Calculated properties

compound; system; theory; remark; Rh-O distance in the transition state (breaking bond) [Å]; O-H distance in the transition state (forming bond) [Å]; magnitude of the transition state's imaginary frequency (rigid slab) [cm-1]; net Bader charge on the adsorbate in the transition state [e]; zero-point correction to the forward barrier [eV]
reaction Rh(C2H4)2(acac)* + H* → Rh(C2H4)2* + Hacac* on Rh(100); Hacac: acetylacetone (enol), acac: acetylacetonate; rev-vdW-DF2; "the saddle is only one stage's, and another may be higher; DFT didn't follow the whole path"; 3.21; 0.99; 64; -0.32; 0.06